Simulation summary

| Formula | System | Method | Closest O-W approach [Å] | Oxygen solute charge by Bader partitioning [e] | Voronoi cell volume of the O solute [Å^3] |
|---|---|---|---|---|---|
| interstitial O at the asymmetric 35.4° grain boundary (1 -4 1)/(-11 -4 5) (Σ27) in bcc W | site ranked 63 of 88 from the most stable by a learned potential, 0.78 solute atoms per nm² | r2SCAN meta-GGA | 2.02 | -1.31 | 10.7 |